r²SCAN gives a pair made of a gallium-on-magnesium substitution and a scandium-on-magnesium substitution in rock-salt MgO a binding energy E$_b$ (isolated defects minus complex) for (Ga$_\text{Mg}$–Sc$_\text{Mg}$)$^{2+}$ formed from Ga$_\text{Mg}^{1+}$ + Sc$_\text{Mg}^{1+}$ of -0.48 eV, a binding energy E$_b$ (isolated defects minus complex) for (Ga$_\text{Mg}$–Sc$_\text{Mg}$)$^{0}$ formed from Ga$_\text{Mg}^{1-}$ + Sc$_\text{Mg}^{1+}$ of 0.68 eV and a binding energy E$_b$ (isolated defects minus complex) for (Ga$_\text{Mg}$–Sc$_\text{Mg}$)$^{1-}$ formed from Ga$_\text{Mg}^{1-}$ + Sc$_\text{Mg}^{0}$ of 0.56 eV.
HSE06 predicts that a pair made of a vacancy on the hafnium sublattice and hydrogen at an interstitial site in HfO$_2$ (space group Pca2$_1$) (remark: the host may rearrange around v_Hf–H_i(0); the host may rearrange around v_Hf(-1); v_Hf can rearrange into a lower defect) has a binding energy E$_b$ (isolated defects minus complex) for (V$_\text{Hf}$–H$_\text{i}$)$^{0}$ formed from V$_\text{Hf}^{1-}$ + H$_\text{i}^{1+}$ of 1.62 eV.
HSE06 gives Ga on Al's site next to interstitial Cu in α-Al2O3 (space group R-3c) (remark: the host may rearrange around Ga_Al–Cu_i(-1); some electrons of Ga_Al(-2) may be the host's own; the host may rearrange around Cu_i(-1)) a binding energy E$_b$ (isolated defects minus complex) for Fermi level at the conduction band minimum of 0.47 eV.
HSE06 predicts that Be on C's site next to a vacancy of C in C (space group Fd-3m) (remark: Be_C–v_C(-3) may not be converged) has a binding energy E$_b$ (isolated defects minus complex) for (Be$_\text{C}$–V$_\text{C}$)$^{3-}$ formed from Be$_\text{C}^{2-}$ + V$_\text{C}^{1-}$ of 1.19 eV.
HSE06 gives a pair made of a hafnium-on-silicon substitution and a vacancy on the silicon sublattice in beta-Si$_3$N$_4$ (remark: Hf_Si–v_Si(-4) may not be converged; Hf_Si–v_Si can rearrange into a lower defect; v_Si(-4) may not be converged; v_Si can rearrange into a lower defect) a binding energy E$_b$ (isolated defects minus complex) for (Hf$_\text{Si}$–V$_\text{Si}$)$^{4-}$ formed from Hf$_\text{Si}^{0}$ + V$_\text{Si}^{4-}$ of 2.35 eV.
PBE0 gives In on Sn's site next to Nb on Sn's site in rutile SnO2 (space group P42/mnm) a binding energy E$_b$ (isolated defects minus complex) for (In$_\text{Sn}$–Nb$_\text{Sn}$)$^{1+}$ formed from In$_\text{Sn}^{0}$ + Nb$_\text{Sn}^{1+}$ of 0.39 eV and a binding energy E$_b$ (isolated defects minus complex) for (In$_\text{Sn}$–Nb$_\text{Sn}$)$^{0}$ formed from In$_\text{Sn}^{1-}$ + Nb$_\text{Sn}^{1+}$ of 0.70 eV.
HSE06 gives Al on Si's site next to N on C's site in 3C-SiC (space group F-43m) a binding energy E$_b$ (isolated defects minus complex) for (Al$_\text{Si}$–N$_\text{C}$)$^{0}$ formed from Al$_\text{Si}^{1-}$ + N$_\text{C}^{1+}$ of 1.05 eV.
HSE06 predicts that Si on Y's site next to interstitial O in cubic Y2O3 (space group Ia-3) (remark: the host may rearrange around Si_Y–O_i(0)) has a binding energy E$_b$ (isolated defects minus complex) for neutral pair from neutral constituents of 3.20 eV.
PBE0 gives a pair made of a carbon-on-oxygen substitution and hydrogen at an interstitial site in β-Ga$_2$O$_3$ (remark: the host may rearrange around C_O(+2)) a binding energy E$_b$ (isolated defects minus complex) for (C$_\text{O}$–H$_\text{i}$)$^{3+}$ formed from C$_\text{O}^{2+}$ + H$_\text{i}^{1+}$ of 0.21 eV.
HSE06 predicts that a pair made of an arsenic-on-silicon substitution and a gallium-on-silicon substitution in zinc-blende SiGe (chemically ordered alloy) (remark: As_Si–Ga_Si(0) can rearrange into a lower defect) has a binding energy E$_b$ (isolated defects minus complex) for Fermi level at the valence band maximum of 0.29 eV, a binding energy E$_b$ (isolated defects minus complex) for Fermi level in the middle of the gap of 0.29 eV, a binding energy E$_b$ (isolated defects minus complex) for Fermi level at the conduction band minimum of 0.29 eV and a binding energy E$_b$ (isolated defects minus complex) for neutral pair from neutral constituents of 1.39 eV.
HSE06 gives Sr on Zr's site next to Ti on Zr's site in monoclinic ZrO2 (space group P21/c) (remark: the host may rearrange around Sr_Zr–Ti_Zr(0); the host may rearrange around Sr_Zr(0)) a binding energy E$_b$ (isolated defects minus complex) for neutral pair from neutral constituents of 0.85 eV.
PBE0 gives a pair made of a fluorine-on-oxygen substitution and a lithium-on-zinc substitution in wurtzite ZnO (space group P6$_3$mc) (remark: Li_Zn probably holds its hole too weakly here) a binding energy E$_b$ (isolated defects minus complex) for (F$_\text{O}$–Li$_\text{Zn}$)$^{0}$ formed from F$_\text{O}^{1+}$ + Li$_\text{Zn}^{1-}$ of 0.90 eV.